r2SCAN shifted to the HSE06 gap run on LaGdO2Te (space group I4mm) finished: static refractive index n(0) = 2.51, electronic dielectric constant = 6.31, index of refraction at 589 nm = 2.71, optical birefringence (λ → ∞) = 0.179, birefringence Δn at 589 nm = 0.280, threshold energy for direct absorption of 1 per micrometer = 2.61 eV